Relaxed structures from a DFT study of ScN (Fm-3m); in shear on (110) along [1-10]

They can include metastable forms, forms that only their symmetry keeps from distorting, and reference structures, such as a clean host or a free molecule. Many lattices were held, and may come from another functional.

The crystal (ScN), relaxed in r2SCAN with its shear strain held at 1.4% and its other strains free:
{"group": "Fmmm", "cell": {"a": 4.467, "b": 4.497, "c": 4.53}, "sites": [["N", "4b", 0, 0, 0.5], ["Sc", "4a", 0, 0, 0]]}

The crystal (ScN), relaxed in r2SCAN with its shear strain held at 3.5% and its other strains free:
{"group": "C2/m", "cell": {"a": 4.425, "b": 4.496, "c": 3.183, "beta": 133.97}, "sites": [["N", "2b", 0, 0.5, 0], ["Sc", "2a", 0, 0, 0]]}

The crystal (ScN), relaxed in r2SCAN with its shear strain held at 7% and its other strains free:
{"group": "C2/m", "cell": {"a": 4.364, "b": 4.49, "c": 3.192, "beta": 132.88}, "sites": [["N", "2b", 0, 0.5, 0], ["Sc", "2a", 0, 0, 0]]}

The crystal (ScN), relaxed in r2SCAN with its shear strain held at 10.5% and its other strains free:
{"group": "C2/m", "cell": {"a": 4.314, "b": 4.482, "c": 3.206, "beta": 131.75}, "sites": [["N", "2b", 0, 0.5, 0], ["Sc", "2a", 0, 0, 0]]}

The crystal (ScN), relaxed in r2SCAN with its shear strain held at 14% and its other strains free:
{"group": "C2/m", "cell": {"a": 4.276, "b": 4.472, "c": 3.226, "beta": 130.57}, "sites": [["N", "2b", 0, 0.5, 0], ["Sc", "2a", 0, 0, 0]]}

The crystal (ScN), relaxed in r2SCAN with its shear strain held at 17.5% and its other strains free:
{"group": "C2/m", "cell": {"a": 4.245, "b": 4.46, "c": 3.248, "beta": 129.35}, "sites": [["N", "2b", 0, 0.5, 0], ["Sc", "2a", 0, 0, 0]]}

The crystal (ScN), relaxed in r2SCAN with its shear strain held at 21% and its other strains free:
{"group": "C2/m", "cell": {"a": 4.223, "b": 4.447, "c": 3.274, "beta": 128.1}, "sites": [["N", "2b", 0, 0.5, 0], ["Sc", "2a", 0, 0, 0]]}

The crystal (ScN), relaxed in r2SCAN with its shear strain held at 24.5% and its other strains free:
{"group": "C2/m", "cell": {"a": 4.207, "b": 4.435, "c": 3.3, "beta": 126.83}, "sites": [["N", "2b", 0, 0.5, 0], ["Sc", "2a", 0, 0, 0]]}

The crystal (ScN), relaxed in r2SCAN with its shear strain held at 31.5% and its other strains free:
{"group": "C2/m", "cell": {"a": 4.191, "b": 4.409, "c": 3.359, "beta": 124.22}, "sites": [["N", "2b", 0, 0.5, 0], ["Sc", "2a", 0, 0, 0]]}

The crystal (ScN), relaxed in r2SCAN with its shear strain held at 35% and its other strains free:
{"group": "C2/m", "cell": {"a": 4.189, "b": 4.396, "c": 3.388, "beta": 122.9}, "sites": [["N", "2b", 0, 0.5, 0], ["Sc", "2a", 0, 0, 0]]}

The crystal (ScN), relaxed in r2SCAN with its shear strain held at 28% and its other strains free:
{"group": "C2/m", "cell": {"a": 4.196, "b": 4.422, "c": 3.329, "beta": 125.53}, "sites": [["N", "2b", 0, 0.5, 0], ["Sc", "2a", 0, 0, 0]]}

The crystal (ScN), relaxed in PBEsol with its shear strain held at 1.4% and its other strains free:
{"group": "Fmmm", "cell": {"a": 4.436, "b": 4.466, "c": 4.499}, "sites": [["N", "4b", 0, 0, 0.5], ["Sc", "4a", 0, 0, 0]]}

The crystal (ScN), relaxed in PBEsol with its shear strain held at 3.5% and its other strains free:
{"group": "C2/m", "cell": {"a": 4.394, "b": 4.465, "c": 3.161, "beta": 133.96}, "sites": [["N", "2b", 0, 0.5, 0], ["Sc", "2a", 0, 0, 0]]}

The crystal (ScN), relaxed in PBEsol with its shear strain held at 7% and its other strains free:
{"group": "C2/m", "cell": {"a": 4.334, "b": 4.46, "c": 3.17, "beta": 132.87}, "sites": [["N", "2b", 0, 0.5, 0], ["Sc", "2a", 0, 0, 0]]}

The crystal (ScN), relaxed in PBEsol with its shear strain held at 10.5% and its other strains free:
{"group": "C2/m", "cell": {"a": 4.285, "b": 4.453, "c": 3.183, "beta": 131.72}, "sites": [["N", "2b", 0, 0.5, 0], ["Sc", "2a", 0, 0, 0]]}

The crystal (ScN), relaxed in PBEsol with its shear strain held at 14% and its other strains free:
{"group": "C2/m", "cell": {"a": 4.247, "b": 4.443, "c": 3.201, "beta": 130.52}, "sites": [["N", "2b", 0, 0.5, 0], ["Sc", "2a", 0, 0, 0]]}

The crystal (ScN), relaxed in PBEsol with its shear strain held at 17.5% and its other strains free:
{"group": "C2/m", "cell": {"a": 4.218, "b": 4.432, "c": 3.223, "beta": 129.27}, "sites": [["N", "2b", 0, 0.5, 0], ["Sc", "2a", 0, 0, 0]]}

The crystal (ScN), relaxed in PBEsol with its shear strain held at 21% and its other strains free:
{"group": "C2/m", "cell": {"a": 4.196, "b": 4.42, "c": 3.245, "beta": 127.99}, "sites": [["N", "2b", 0, 0.5, 0], ["Sc", "2a", 0, 0, 0]]}

The crystal (ScN), relaxed in PBEsol with its shear strain held at 24.5% and its other strains free:
{"group": "C2/m", "cell": {"a": 4.182, "b": 4.407, "c": 3.271, "beta": 126.66}, "sites": [["N", "2b", 0, 0.5, 0], ["Sc", "2a", 0, 0, 0]]}

The crystal (ScN), relaxed in PBEsol with its shear strain held at 31.5% and its other strains free:
{"group": "C2/m", "cell": {"a": 4.168, "b": 4.383, "c": 3.324, "beta": 123.97}, "sites": [["N", "2b", 0, 0.5, 0], ["Sc", "2a", 0, 0, 0]]}

The crystal (ScN), relaxed in PBEsol with its shear strain held at 28% and its other strains free:
{"group": "C2/m", "cell": {"a": 4.171, "b": 4.396, "c": 3.296, "beta": 125.32}, "sites": [["N", "2b", 0, 0.5, 0], ["Sc", "2a", 0, 0, 0]]}

The crystal (ScN), relaxed in RPBE with its shear strain held at 1.4% and its other strains free:
{"group": "Fmmm", "cell": {"a": 4.514, "b": 4.544, "c": 4.577}, "sites": [["N", "4b", 0, 0, 0.5], ["Sc", "4a", 0, 0, 0]]}

The crystal (ScN), relaxed in RPBE with its shear strain held at 3.5% and its other strains free:
{"group": "C2/m", "cell": {"a": 4.471, "b": 4.543, "c": 3.217, "beta": 133.97}, "sites": [["N", "2b", 0, 0.5, 0], ["Sc", "2a", 0, 0, 0]]}

The crystal (ScN), relaxed in RPBE with its shear strain held at 7% and its other strains free:
{"group": "C2/m", "cell": {"a": 4.41, "b": 4.537, "c": 3.226, "beta": 132.89}, "sites": [["N", "2b", 0, 0.5, 0], ["Sc", "2a", 0, 0, 0]]}

The crystal (ScN), relaxed in RPBE with its shear strain held at 10.5% and its other strains free:
{"group": "C2/m", "cell": {"a": 4.361, "b": 4.528, "c": 3.242, "beta": 131.77}, "sites": [["N", "2b", 0, 0.5, 0], ["Sc", "2a", 0, 0, 0]]}

The crystal (ScN), relaxed in RPBE with its shear strain held at 14% and its other strains free:
{"group": "C2/m", "cell": {"a": 4.323, "b": 4.516, "c": 3.264, "beta": 130.62}, "sites": [["N", "2b", 0, 0.5, 0], ["Sc", "2a", 0, 0, 0]]}

The crystal (ScN), relaxed in RPBE with its shear strain held at 17.5% and its other strains free:
{"group": "C2/m", "cell": {"a": 4.292, "b": 4.503, "c": 3.289, "beta": 129.43}, "sites": [["N", "2b", 0, 0.5, 0], ["Sc", "2a", 0, 0, 0]]}

The crystal (ScN), relaxed in RPBE with its shear strain held at 21% and its other strains free:
{"group": "C2/m", "cell": {"a": 4.272, "b": 4.488, "c": 3.318, "beta": 128.22}, "sites": [["N", "2b", 0, 0.5, 0], ["Sc", "2a", 0, 0, 0]]}

The crystal (ScN), relaxed in RPBE with its shear strain held at 28% and its other strains free:
{"group": "C2/m", "cell": {"a": 4.247, "b": 4.461, "c": 3.381, "beta": 125.75}, "sites": [["N", "2b", 0, 0.5, 0], ["Sc", "2a", 0, 0, 0]]}

The crystal (ScN), relaxed in RPBE with its shear strain held at 31.5% and its other strains free:
{"group": "C2/m", "cell": {"a": 4.241, "b": 4.447, "c": 3.415, "beta": 124.51}, "sites": [["N", "2b", 0, 0.5, 0], ["Sc", "2a", 0, 0, 0]]}

The crystal (ScN), relaxed in RPBE with its shear strain held at 24.5% and its other strains free:
{"group": "C2/m", "cell": {"a": 4.256, "b": 4.475, "c": 3.348, "beta": 126.99}, "sites": [["N", "2b", 0, 0.5, 0], ["Sc", "2a", 0, 0, 0]]}
